Computed values

According to optB88-vdW, the Va_N^0 defect in InLa2SrN (P4/mmm, #123) (periodic cell with 30 atoms) has a D(E) averaged from about 0.4 eV below to about 0.4 eV above EF of 0.681 states/eV per atom. At the rev-vdW-DF2 level, Pt2Ta2Se5Te3 (P3m1, #156) shows a D(E) averaged from about 0.4 eV below to about 0.4 eV above EF of 0.418 states/eV per atom.